DFT results

An O atom (bonded to 1 In and 2 Zn; 2.82 Å from the defect) at interstitial H (charge -1; as H on metal; nearest metals Zn at 1.7 Å, Zn at 1.7 Å, Zn at 2.1 Å, Zn at 2.6 Å and In at 3.1 Å) in amorphous In-Zn oxide (In:Zn = 1:5) was studied in r²SCAN (remark: not checked against measurements; a learned potential made the glass; usually not the lowest form at this charge; without the cell's charged background, about 0.2 eV higher per unit of positive charge; with the core hole its sign may differ), where its initial-state chemical shift of the O 1s binding energy from its mean in the defect-free film equals -0.39 eV and its ΔE_B(O 1s, initial state) with respect to the same site in the defect-free cell equals -0.14 eV.
Within r²SCAN, an O atom (bonded to 3 Ga; 3.55 Å from the defect) at interstitial H (charge -1; as H on metal; nearest metals Ga at 1.5 Å, Ga at 3.3 Å, Zn at 3.3 Å, Ga at 3.3 Å and Ga at 3.4 Å) in a-Ga-Zn-O (cation ratio Ga:Zn = 2:1) (remark: not checked against measurements; a learned potential made the glass; usually not the lowest form at this charge; includes a lasting rearrangement of the glass; without the cell's charged background, about 0.2 eV higher per unit of positive charge; with the core hole its sign may differ) is found to have an initial-state chemical shift of the O 1s binding energy from its mean in the defect-free film of -0.24 eV and a ΔE_B(O 1s, initial state) with respect to the same site in the defect-free cell of -0.53 eV.
An O atom (bonded to 1 In, 1 Ga and 1 Zn; 3.65 Å from the defect) at interstitial H (charge +1; as a hydroxyl; nearest metals Zn at 2.5 Å, In at 2.7 Å, Zn at 2.7 Å, In at 2.8 Å and Ga at 3.1 Å) in amorphous In-Ga-Zn oxide (In:Ga:Zn = 2:3:1) was studied in r²SCAN (remark: not checked against measurements; a learned potential made the glass; includes a lasting rearrangement of the glass; without the cell's charged background, about 0.2 eV higher per unit of positive charge; with the core hole its sign may differ), where its initial-state chemical shift of the O 1s binding energy from its mean in the defect-free film equals -0.78 eV and its ΔE_B(O 1s, initial state) with respect to the same site in the defect-free cell equals 0.01 eV.
Within r²SCAN, an O atom (bonded to 3 In; 3.28 Å from the defect) at interstitial H (charge +1; as a hydroxyl; nearest metals In at 2.6 Å, In at 2.7 Å, In at 2.7 Å, In at 2.9 Å and In at 2.9 Å) in amorphous In2O3 (remark: not checked against measurements; a learned potential made the glass; without the cell's charged background, about 0.2 eV higher per unit of positive charge; with the core hole its sign may differ) is found to have an initial-state chemical shift of the O 1s binding energy from its mean in the defect-free film of -0.29 eV and a ΔE_B(O 1s, initial state) with respect to the same site in the defect-free cell of 0.06 eV.
Within r²SCAN, an O atom (neighbours Ga at 1.87 Å (which has 4 O), Ga at 1.91 Å (3 O), In at 2.20 Å (6 O); 1.95 Å from the defect) at an O vacancy holding one H (charge -1; as H on metal; the missing O was bonded to 3 Ga; nearest metals Ga at 1.6 Å, Ga at 1.8 Å, Ga at 2.5 Å, Ga at 3.4 Å and Ga at 3.6 Å) in a-In-Ga-O (cation ratio In:Ga = 1:5) (remark: not checked against measurements; a learned potential made the glass; metals trap two of the electrons, and in HSE06 such forms are almost never as stable as charge +1; without the cell's charged background, about 0.2 eV higher per unit of positive charge; with the core hole its sign may differ) is found to have an initial-state chemical shift of the O 1s binding energy from its mean in the defect-free film of -0.67 eV and a ΔE_B(O 1s, initial state) with respect to the same site in the defect-free cell of -0.66 eV.
An O atom (neighbours Ga at 1.90 Å (which has 4 O), Ga at 2.02 Å (5 O), Zn at 2.06 Å (4 O), Zn at 2.12 Å (4 O); 3.36 Å from the defect) at an O vacancy (charge +2; the missing O was bonded to 1 Ga and 2 Zn; nearest metals Zn at 1.8 Å, Zn at 1.8 Å, Ga at 2.9 Å, Zn at 3.1 Å and Zn at 3.5 Å) in a-Ga-Zn-O (cation ratio Ga:Zn = 1:5) was studied in r²SCAN (remark: not checked against measurements; a learned potential made the glass; without the cell's charged background, about 0.2 eV higher per unit of positive charge; with the core hole its sign may differ), where its initial-state chemical shift of the O 1s binding energy from its mean in the defect-free film equals 0.51 eV and its ΔE_B(O 1s, initial state) with respect to the same site in the defect-free cell equals 0.92 eV.
Within r²SCAN, an O atom (bonded to 1 Ga and 2 Zn; 2.89 Å from the defect) at interstitial H (charge -1; as H on metal; nearest metals Zn at 1.6 Å, Zn at 1.7 Å, Zn at 2.9 Å, Zn at 3.1 Å and Zn at 3.2 Å) in amorphous InGaZnO_x (In/Ga/Zn molar ratio 1/3/6) (remark: not checked against measurements; a learned potential made the glass; usually not the lowest form at this charge; includes a lasting rearrangement of the glass; without the cell's charged background, about 0.2 eV higher per unit of positive charge; with the core hole its sign may differ) is found to have an initial-state chemical shift of the O 1s binding energy from its mean in the defect-free film of 0.05 eV and a ΔE_B(O 1s, initial state) with respect to the same site in the defect-free cell of 0.03 eV.
Within r²SCAN, an O atom (bonded to 2 In and 2 Zn; 2.74 Å from the defect) at an O vacancy with one H 4.1 Å away (charge -1; as H on metal; the missing O was bonded to 1 In and 3 Zn; the metals nearest to the vacant site are In at 1.4 Å, Zn at 1.8 Å, Zn at 2.1 Å, Zn at 2.7 Å and Zn at 3.3 Å) in a-In-Zn-O (cation ratio In:Zn = 1:3) (remark: not checked against measurements; a learned potential made the glass; it may ionize in a larger cell; metals trap two of the electrons, and in HSE06 such forms are almost never as stable as charge +1; without the cell's charged background, about 0.2 eV higher per unit of positive charge; with the core hole its sign may differ) is found to have an initial-state chemical shift of the O 1s binding energy from its mean in the defect-free film of 0.16 eV and a ΔE_B(O 1s, initial state) with respect to the same site in the defect-free cell of -0.01 eV.
An O atom (bonded to 3 In and 1 Zn; 2.84 Å from the defect) at an O vacancy (charge 0; the missing O was bonded to 2 In and 1 Zn; nearest metals In at 1.5 Å, In at 1.9 Å, Zn at 2.1 Å, Zn at 3.6 Å and In at 3.6 Å) in a-In-Zn-O (cation ratio In:Zn = 2:1) was studied in r²SCAN (remark: not checked against measurements; a learned potential made the glass; includes a lasting rearrangement of the glass; with the core hole its sign may differ), where its initial-state chemical shift of the O 1s binding energy from its mean in the defect-free film equals -0.16 eV and its ΔE_B(O 1s, initial state) with respect to the same site in the defect-free cell equals -0.02 eV.
Within r²SCAN, an O atom (bonded to 2 In, 1 Ga and 1 Zn; 3.96 Å from the defect) at interstitial H (charge -1; as H on metal; nearest metals In at 1.8 Å, In at 1.9 Å, In at 2.8 Å, Ga at 3.1 Å and In at 3.5 Å) in amorphous InGaZnO_x (In/Ga/Zn molar ratio 5/1/6) (remark: not checked against measurements; a learned potential made the glass; usually not the lowest form at this charge; includes a lasting rearrangement of the glass; without the cell's charged background, about 0.2 eV higher per unit of positive charge; with the core hole its sign may differ) is found to have an initial-state chemical shift of the O 1s binding energy from its mean in the defect-free film of 0.36 eV and a ΔE_B(O 1s, initial state) with respect to the same site in the defect-free cell of -0.03 eV.
Within r²SCAN, an O atom (bonded to 3 In; 1.80 Å from the defect) at an O vacancy holding two H (charge +2; as one H on metal and a hydroxyl; the missing O was bonded to 2 In and 2 Ga; nearest metals Ga at 1.9 Å, In at 2.2 Å, In at 2.3 Å, Ga at 3.3 Å and Ga at 3.5 Å) in a-In-Ga-O (cation ratio In:Ga = 2:1) (remark: not checked against measurements; a learned potential made the glass; without the cell's charged background, about 0.2 eV higher per unit of positive charge; with the core hole its sign may differ) is found to have an initial-state chemical shift of the O 1s binding energy from its mean in the defect-free film of 0.39 eV and a ΔE_B(O 1s, initial state) with respect to the same site in the defect-free cell of 0.62 eV.
Within r²SCAN, an O atom (bonded to 1 In, 1 Ga and 1 Zn; 2.80 Å from the defect) at an O vacancy holding two H (charge 0; as two H on metals; the missing O was bonded to 3 In; nearest metals In at 2.1 Å, In at 2.2 Å, In at 2.2 Å, In at 3.0 Å and In at 3.4 Å) in amorphous InGaZnO_x (In/Ga/Zn molar ratio 4/1/1) (remark: not checked against measurements; a learned potential made the glass; with the core hole its sign may differ) is found to have an initial-state chemical shift of the O 1s binding energy from its mean in the defect-free film of 0.21 eV and a ΔE_B(O 1s, initial state) with respect to the same site in the defect-free cell of 0.08 eV.
Within r²SCAN, an O atom (neighbours Ga at 1.88 Å (which has 4 O), Ga at 1.95 Å (5 O), Ga at 1.96 Å (4 O); 3.83 Å from the defect) at an O vacancy holding one H (charge +1; as H on metal; the missing O was bonded to 2 Ga and 1 Zn; nearest metals Ga at 1.7 Å, Ga at 2.2 Å, Zn at 2.7 Å, Ga at 2.9 Å and Ga at 3.5 Å) in amorphous InGaZnO_x (In/Ga/Zn molar ratio 1/4/1) (remark: not checked against measurements; a learned potential made the glass; without the cell's charged background, about 0.2 eV higher per unit of positive charge; with the core hole its sign may differ) is found to have an initial-state chemical shift of the O 1s binding energy from its mean in the defect-free film of 0.74 eV and a ΔE_B(O 1s, initial state) with respect to the same site in the defect-free cell of 0.90 eV.
Within r²SCAN, an O atom (neighbours Ga at 1.87 Å (which has 4 O), Ga at 1.91 Å (3 O), Ga at 1.95 Å (5 O); 3.55 Å from the defect) at an O vacancy (charge 0; the missing O was bonded to 4 Ga; nearest metals Ga at 2.0 Å, Ga at 2.1 Å, Ga at 2.3 Å, Ga at 2.3 Å and Ga at 3.1 Å) in glassy Ga₂O₃ (remark: not checked against measurements; a learned potential made the glass; with the core hole its sign may differ) is found to have an initial-state chemical shift of the O 1s binding energy from its mean in the defect-free film of -0.04 eV and a ΔE_B(O 1s, initial state) with respect to the same site in the defect-free cell of -1.10 eV.
Within r²SCAN, an O atom (bonded to 2 In and 1 Zn; 2.88 Å from the defect) at an O vacancy (charge 0; the missing O was bonded to 2 In and 1 Zn; nearest metals In at 1.2 Å, In at 2.1 Å, Zn at 2.2 Å, Zn at 3.1 Å and In at 3.4 Å) in a-In-Zn-O (cation ratio In:Zn = 5:1) (remark: not checked against measurements; a learned potential made the glass; with the core hole its sign may differ) is found to have an initial-state chemical shift of the O 1s binding energy from its mean in the defect-free film of -0.12 eV and a ΔE_B(O 1s, initial state) with respect to the same site in the defect-free cell of 0.07 eV.
An O atom (bonded to 3 In; to 3 In and 1 Zn without the defect; 2.33 Å from the defect) at an O vacancy (charge +2; the missing O was bonded to 4 In; nearest metals In at 1.7 Å, In at 2.5 Å, In at 2.7 Å, In at 2.7 Å and Zn at 3.5 Å) in a-In-Zn-O (cation ratio In:Zn = 1:1) was studied in r²SCAN (remark: not checked against measurements; a learned potential made the glass; the structure isn't a minimum in HSE06; without the cell's charged background, about 0.2 eV higher per unit of positive charge; with the core hole its sign may differ), where its initial-state chemical shift of the O 1s binding energy from its mean in the defect-free film equals 0.12 eV and its ΔE_B(O 1s, initial state) with respect to the same site in the defect-free cell equals -0.31 eV.
An O atom (bonded to 1 In and 2 Ga; 2.75 Å from the defect) at interstitial H (charge -1; as H on metal; nearest metals In at 1.8 Å, Ga at 2.0 Å, Zn at 2.0 Å, Ga at 2.8 Å and Ga at 3.1 Å) in amorphous InGaZnO_x (In/Ga/Zn molar ratio 3/2/1) was studied in r²SCAN (remark: not checked against measurements; a learned potential made the glass; usually not the lowest form at this charge; without the cell's charged background, about 0.2 eV higher per unit of positive charge; with the core hole its sign may differ), where its initial-state chemical shift of the O 1s binding energy from its mean in the defect-free film equals 0.33 eV and its ΔE_B(O 1s, initial state) with respect to the same site in the defect-free cell equals -0.11 eV.
An O atom (bonded to 1 In, 1 Ga and 2 Zn; 2.86 Å from the defect) at an O vacancy (charge +2; the missing O was bonded to 1 In and 2 Ga; nearest metals In at 2.2 Å, Ga at 2.4 Å, Ga at 2.8 Å, Ga at 2.9 Å and Zn at 3.0 Å) in amorphous InGaZnO_x (In/Ga/Zn molar ratio 1/3/2) was studied in r²SCAN (remark: not checked against measurements; a learned potential made the glass; without the cell's charged background, about 0.2 eV higher per unit of positive charge; with the core hole its sign may differ), where its initial-state chemical shift of the O 1s binding energy from its mean in the defect-free film equals 0.52 eV and its ΔE_B(O 1s, initial state) with respect to the same site in the defect-free cell equals 0.18 eV.
Within r²SCAN, an O atom (bonded to 2 In and 1 Ga; to 3 In and 1 Ga without the defect; 3.22 Å from the defect) at an O vacancy holding one H (charge +1; as H on metal; the missing O was bonded to 2 Ga and 1 Zn; nearest metals Ga at 1.8 Å, Zn at 1.9 Å, Ga at 2.8 Å, Ga at 3.2 Å and In at 3.5 Å) in amorphous InGaZnO_x (In/Ga/Zn molar ratio 10/1/1) (remark: not checked against measurements; a learned potential made the glass; without the cell's charged background, about 0.2 eV higher per unit of positive charge; with the core hole its sign may differ) is found to have an initial-state chemical shift of the O 1s binding energy from its mean in the defect-free film of -0.46 eV and a ΔE_B(O 1s, initial state) with respect to the same site in the defect-free cell of -0.27 eV.
Within r²SCAN, an O atom (bonded to 3 In and 1 Ga; 3.52 Å from the defect) at interstitial H (charge -1; as H on metal; nearest metals Ga at 1.5 Å, In at 2.0 Å, In at 2.8 Å, Ga at 3.1 Å and In at 3.5 Å) in a-In-Ga-O (cation ratio In:Ga = 1:1) (remark: not checked against measurements; a learned potential made the glass; usually not the lowest form at this charge; without the cell's charged background, about 0.2 eV higher per unit of positive charge; with the core hole its sign may differ) is found to have an initial-state chemical shift of the O 1s binding energy from its mean in the defect-free film of -0.50 eV and a ΔE_B(O 1s, initial state) with respect to the same site in the defect-free cell of 0.04 eV.
An O atom (bonded to 1 In and 3 Ga; to 1 In and 2 Ga without the defect; 2.99 Å from the defect) at an O vacancy holding two H (charge 0; as two H on metals; the missing O was bonded to 3 Ga; nearest metals Ga at 1.9 Å, Ga at 2.3 Å, Ga at 2.4 Å, Ga at 2.9 Å and Ga at 3.0 Å) in a-In-Ga-O (cation ratio In:Ga = 1:2) was studied in r²SCAN (remark: not checked against measurements; a learned potential made the glass; with the core hole its sign may differ), where its initial-state chemical shift of the O 1s binding energy from its mean in the defect-free film equals 0.44 eV and its ΔE_B(O 1s, initial state) with respect to the same site in the defect-free cell equals 0.30 eV.
An O atom (bonded to 2 In and 2 Zn; 3.19 Å from the defect) at an O vacancy holding one H (charge -1; as H on metal; the missing O was bonded to 3 Zn; nearest metals Zn at 1.7 Å, Zn at 1.7 Å, Zn at 2.8 Å, Zn at 3.1 Å and In at 3.1 Å) in a-In-Zn-O (cation ratio In:Zn = 1:2) was studied in r²SCAN (remark: not checked against measurements; a learned potential made the glass; it may ionize in a larger cell; metals trap two of the electrons, and in HSE06 such forms are almost never as stable as charge +1; includes a lasting rearrangement of the glass; without the cell's charged background, about 0.2 eV higher per unit of positive charge; with the core hole its sign may differ), where its initial-state chemical shift of the O 1s binding energy from its mean in the defect-free film equals 0.03 eV and its ΔE_B(O 1s, initial state) with respect to the same site in the defect-free cell equals -0.26 eV.
An O atom (neighbours Ga at 1.86 Å (which has 4 O), Zn at 1.92 Å (4 O), In at 2.09 Å (6 O); 2.47 Å from the defect) at an O vacancy holding two H (charge 0; as two H on metals; the missing O was bonded to 1 In and 2 Ga; nearest metals Ga at 2.0 Å, Ga at 2.2 Å, In at 2.7 Å, In at 3.4 Å and In at 3.6 Å) in amorphous In-Ga-Zn oxide (In:Ga:Zn = 3:1:1) was studied in r²SCAN (remark: not checked against measurements; a learned potential made the glass; with the core hole its sign may differ), where its initial-state chemical shift of the O 1s binding energy from its mean in the defect-free film equals -0.33 eV and its ΔE_B(O 1s, initial state) with respect to the same site in the defect-free cell equals 0.65 eV.
An O atom (bonded to 3 In and 1 Zn; 3.81 Å from the defect) at two interstitial H from a split H2 (charge 0; as one H on metal and a hydroxyl; the metals nearest to either H are Zn at 1.7 Å, Zn at 2.0 Å, In at 2.5 Å, In at 2.6 Å and In at 2.6 Å) in amorphous InGaZnO_x (In/Ga/Zn molar ratio 5/1/3) was studied in r²SCAN (remark: not checked against measurements; a learned potential made the glass; with the core hole its sign may differ), where its initial-state chemical shift of the O 1s binding energy from its mean in the defect-free film equals -0.30 eV and its ΔE_B(O 1s, initial state) with respect to the same site in the defect-free cell equals 0.07 eV.
Within r²SCAN, an O atom (bonded to 3 In and 1 Zn; 2.67 Å from the defect) at an O vacancy holding two H (charge +2; as one H on metal and a hydroxyl; the missing O was bonded to 3 In and 1 Zn; nearest metals In at 2.1 Å, In at 2.1 Å, Zn at 2.5 Å, In at 2.6 Å and Zn at 3.2 Å) in amorphous InGaZnO_x (In/Ga/Zn molar ratio 2/1/3) (remark: not checked against measurements; a learned potential made the glass; without the cell's charged background, about 0.2 eV higher per unit of positive charge; with the core hole its sign may differ) is found to have an initial-state chemical shift of the O 1s binding energy from its mean in the defect-free film of 0.55 eV and a ΔE_B(O 1s, initial state) with respect to the same site in the defect-free cell of 0.53 eV.
An O atom (bonded to 1 In and 3 Zn; 3.26 Å from the defect) at interstitial H (charge -1; as a hydroxyl; nearest metals Ga at 2.2 Å, Zn at 2.3 Å, In at 2.4 Å, In at 3.0 Å and In at 3.0 Å) in amorphous In-Ga-Zn oxide (In:Ga:Zn = 2:1:1) was studied in r²SCAN (remark: not checked against measurements; a learned potential made the glass; it may ionize in a larger cell; metals trap two of the electrons, and in HSE06 such forms are almost never as stable as charge +1; without the cell's charged background, about 0.2 eV higher per unit of positive charge; with the core hole its sign may differ), where its initial-state chemical shift of the O 1s binding energy from its mean in the defect-free film equals 0.27 eV and its ΔE_B(O 1s, initial state) with respect to the same site in the defect-free cell equals 0.04 eV.
Within r²SCAN, an O atom (bonded to 1 In and 2 Ga; 2.07 Å from the defect) at an O vacancy (charge +2; the missing O was bonded to 1 In and 3 Ga; nearest metals In at 2.0 Å, Ga at 2.3 Å, Ga at 2.3 Å, Ga at 2.6 Å and Ga at 3.4 Å) in amorphous InGaZnO_x (In/Ga/Zn molar ratio 1/2/1) (remark: not checked against measurements; a learned potential made the glass; includes a lasting rearrangement of the glass; without the cell's charged background, about 0.2 eV higher per unit of positive charge; with the core hole its sign may differ) is found to have an initial-state chemical shift of the O 1s binding energy from its mean in the defect-free film of 0.30 eV and a ΔE_B(O 1s, initial state) with respect to the same site in the defect-free cell of 0.55 eV.
An O atom (bonded to 3 Ga; 3.35 Å from the defect) at interstitial H (charge +1; as a hydroxyl; nearest metals Ga at 2.4 Å, Ga at 2.5 Å, Ga at 2.9 Å, Ga at 3.1 Å and Zn at 3.3 Å) in amorphous Ga-Zn oxide (Ga:Zn = 5:1) was studied in r²SCAN (remark: not checked against measurements; a learned potential made the glass; without the cell's charged background, about 0.2 eV higher per unit of positive charge; with the core hole its sign may differ), where its initial-state chemical shift of the O 1s binding energy from its mean in the defect-free film equals 0.08 eV and its ΔE_B(O 1s, initial state) with respect to the same site in the defect-free cell equals -0.04 eV.
Within r²SCAN, an O atom (neighbours Ga at 1.89 Å (which has 4 O), Zn at 1.99 Å (4 O), Zn at 2.00 Å (4 O), Zn at 2.05 Å (4 O); 3.89 Å from the defect) at an O vacancy holding one H (charge +1; as H on metal; the missing O was bonded to 1 Ga and 3 Zn; nearest metals Ga at 1.8 Å, Zn at 2.3 Å, Zn at 2.4 Å, Zn at 2.5 Å and Zn at 3.6 Å) in a-Ga-Zn-O (cation ratio Ga:Zn = 1:2) (remark: not checked against measurements; a learned potential made the glass; without the cell's charged background, about 0.2 eV higher per unit of positive charge; with the core hole its sign may differ) is found to have an initial-state chemical shift of the O 1s binding energy from its mean in the defect-free film of 0.04 eV and a ΔE_B(O 1s, initial state) with respect to the same site in the defect-free cell of -0.39 eV.
An O atom (bonded to 1 In, 1 Ga and 1 Zn; to 2 In, 1 Ga and 1 Zn without the defect; 2.66 Å from the defect) at interstitial H (charge +1; as a hydroxyl; nearest metals Zn at 2.4 Å, Zn at 2.5 Å, Zn at 2.5 Å, In at 2.6 Å and In at 3.0 Å) in amorphous InGaZnO_x (In/Ga/Zn molar ratio 2/1/2) was studied in r²SCAN (remark: not checked against measurements; a learned potential made the glass; includes a lasting rearrangement of the glass; without the cell's charged background, about 0.2 eV higher per unit of positive charge; with the core hole its sign may differ), where its initial-state chemical shift of the O 1s binding energy from its mean in the defect-free film equals -0.04 eV and its ΔE_B(O 1s, initial state) with respect to the same site in the defect-free cell equals -0.37 eV.
An O atom (bonded to 4 Zn; 3.11 Å from the defect) at an O vacancy holding one H (charge +1; as H on metal; the missing O was bonded to 2 Ga and 2 Zn; nearest metals Ga at 1.8 Å, Ga at 2.1 Å, Zn at 2.4 Å, Zn at 2.4 Å and Zn at 3.5 Å) in a-Ga-Zn-O (cation ratio Ga:Zn = 1:1) was studied in r²SCAN (remark: not checked against measurements; a learned potential made the glass; without the cell's charged background, about 0.2 eV higher per unit of positive charge; with the core hole its sign may differ), where its initial-state chemical shift of the O 1s binding energy from its mean in the defect-free film equals -0.01 eV and its ΔE_B(O 1s, initial state) with respect to the same site in the defect-free cell equals 0.15 eV.
An O atom (bonded to 2 In and 1 Ga; 3.18 Å from the defect) at an O vacancy with one H 3.5 Å away (charge -1; as H on metal; the missing O was bonded to 3 In and 1 Zn; the metals nearest to the vacant site are In at 1.9 Å, In at 2.2 Å, In at 2.2 Å, In at 2.4 Å and Zn at 2.9 Å) in amorphous InGaZnO_x (In/Ga/Zn molar ratio 4/2/3) was studied in r²SCAN (remark: not checked against measurements; a learned potential made the glass; it may ionize in a larger cell; metals trap two of the electrons, and in HSE06 such forms are almost never as stable as charge +1; without the cell's charged background, about 0.2 eV higher per unit of positive charge; with the core hole its sign may differ), where its initial-state chemical shift of the O 1s binding energy from its mean in the defect-free film equals -0.76 eV and its ΔE_B(O 1s, initial state) with respect to the same site in the defect-free cell equals -0.47 eV.